DFT results

AB-type thermal ALD of Ru on Ru(0001) (A = [RuCl2(CO)3]2, B = O3), doses: 10 Pa for 2 s then 100 Pa for 10 s, with 5 s purges; a mean-field microkinetic model on optB88-vdW//rev-vdW-DF2 (worse than guessing on published processes) (remark: this model missed its lab check; the model has no sink for the precursor's carbon, so any that stays limits growth; no growth of Ru, with solid RuO2 favoured; that may be false, as this functional puts deposition too far uphill); net per-cycle Ru growth at 100 °C: 0.00 atoms/nm²; net per-cycle Ru growth at 200 °C: 0.00 atoms/nm²; net per-cycle Ru growth at 300 °C: 0.00 atoms/nm²; net per-cycle Ru growth at 400 °C: 0.00 atoms/nm²